Simulation summary

PBEsol+SOC run on CeAgCd2 in Fm-3m finished: maximum spin magnetic moment on a single atom = 0.597 μB, max. abs. orbital moment on a single atom = 0.687 μB